First-principles data

r2SCAN+rVV10 run on B1 MgO in which 2 Mg atoms are replaced by Li and 2 O atoms by F, in 16 formula units, lowest arrangement found, stress-free, space group Fmmm, pseudocubic axes a ≤ b ≤ c (remark: this method missed its lab check) finished: frequency of the a-polarised soft phonon = 295 1/cm, wavenumber of the soft transverse optical phonon polarised along b = 422 1/cm, c-axis soft-mode frequency = 422 1/cm, ratio of the soft-mode dielectric strength to the ionic permittivity along a = 0.21, fractional soft-mode contribution to ε_ion along b = 0.27, fractional soft-mode contribution to ε_ion along c = 0.27
RPBE + harmonic transition-state theory on rescaled r2SCAN geometries and vibrations run on trigonal W2C (P-31m, trigonal), O hopping between interstitial positions, transport along [001], the axis of lowest mobility (remark: not checked against measurements; most of the impurity would be trapped at vacancies, so a measured diffusivity would be lower) finished: log10 diffusivity (m²/s, T = 100 °C) = -31.6, log10 diffusivity (m²/s, T = 400 °C) = -20.5, log10 diffusivity (m²/s, T = 800 °C) = -15.3, Arrhenius activation energy Ea of diffusion at 400 °C = 1.85 eV, log₁₀[D₀/(m² s⁻¹)] at 400 °C = -6.6
r2SCAN run on monoclinic Al7BN8 (Cm, monoclinic), Zn at an interstitial site (Zn_i), atomically ordered alloy (remark: the spin is unsure; a lower state may be missing; the guest may have taken a host atom's site) finished: number of unpaired spins in charge state 0 = 0.0
ωB97M-V//ωB97X-D3(BJ) run on gas-phase dissociative electron attachment e⁻ + La(NEtMe)2(OH) → La(NEtMe)2 + OH⁻ (remark: not checked against measurements) finished: Eth (thermochemical, 0 K) = 3.64 eV
HSE06 run on C (Fd-3m), Be on C's site, charge -1, spin 1/2, about C3v symmetry, nucleus: C with 3 C at 1.50 Å and 1 Be at 1.79 Å, with the most spin finished: smallest-magnitude principal component of the carbon-13 HFC tensor = 64.0 MHz, intermediate-magnitude principal value of the ¹³C hyperfine tensor = 64.0 MHz, ¹³C hyperfine tensor eigenvalue with the largest absolute value = 220 MHz, core polarisation term of the ¹³C isotropic HFCC = -59.1 MHz
DD-PBE0 on HSE06 geometries run on ordered Hf0.5Zr0.5O2 (Pc, monoclinic), Al–F complex (Al_Hf–F_O), polar orthorhombic phase, Hf and Zr in alternate (001) planes, charge -1, spin 1/2, on the O site with 2 Hf and 1 Zr at a mean 2.11 Å, about C1 symmetry, nucleus: Hf with 7 O at 2.06 to 2.33 Å, 3.26 Å from the atom with the most spin (remark: hardly checked against measurements for such a metal; the isotropic part lacks core polarization) finished: A_iso(¹⁷⁷Hf) = -8.96 MHz, dipolar ¹⁷⁷Hf hyperfine coupling constant T (A∥ = a_iso + 2T) = 2.22 MHz
rev-vdW-DF2 run on bare Ga2O3(010) in its β phase, ordered monolayer of the thiol C6H6S (R-SH → RS* + H*, R = phenyl, H* on a surface anion), 4.37 × 10¹⁴ molecules/cm², 3 per cell (remark: this kind of calculation missed its lab check; such tilts were far too large) finished: mean tilt angle θ of the tails relative to the surface normal = 36 degrees
RPBE//rev-vdW-DF2 run on H loss from SiH3Cl* to give SiH2Cl* and H* on the Si-terminated (10-12) facet of TaSi2 already carrying 11.8 Si adatoms per nm², cell cross-section 1.53 nm^2 (remark: not checked against measurements) finished: ΔE of reaction with adsorbates at infinite separation = -1.20 eV